Computed values

At the RPBE//r²SCAN+rVV10 level, gaseous InF2(OCH3) (remark: only r2SCAN+rVV10 has a lab check's verdict) shows a ΔE_dim per dimer, negative when the dimer is bound of -1.66 eV.